CoNi3Si8 in Pmmm (-1% biaxial strain in the (001) plane) was studied in PBE, where its a equals 3.790 Å, its b equals 5.347 Å, its lattice constant c equals 7.717 Å, its crystal density equals 4.881 g/cc, its average nearest-neighbor distance equals 2.319 Å and its shortest center-to-vertex distance in the Si coordination polyhedron equals 2.313 Å.
Ru3Pt in Pmm2 (+0.8% uniaxial strain along [010]) was studied in PBEsol, where its a equals 2.709 Å, its b equals 4.338 Å, its lattice constant c equals 4.688 Å, its crystal density equals 15.02 g/cc, its average nearest-neighbor distance equals 2.663 Å and its shortest center-to-vertex distance in the Ru coordination polyhedron equals 2.655 Å.
Cu₃Sn intermetallic in P6₃/mmc (-1.5% [11̄00] uniaxial strain) was studied in r2SCAN, where its a equals 5.487 Å, its crystal density equals 9.159 g/cc, its average nearest-neighbor distance equals 2.602 Å, its shortest center-to-vertex distance in the Sn coordination polyhedron equals 2.713 Å, its largest Sn–ligand distance in the first coordination shell equals 2.795 Å and its average lateral strain equals 0.601 %. Experimentally, unstrained Cu3Sn (orthorhombic Cu3Ti type, Pmmn) has a density of 8.9 g/cm³.
Within PBEsol, the cadmium zinc telluride CdZnTe₂ in P4̄m2 is found to have an a of 4.417 Å, a lattice constant c of 6.297 Å, a crystal density of 5.853 g/cc, an average nearest-neighbor distance of 2.678 Å and a shortest Cd nearest-neighbor distance of 2.785 Å.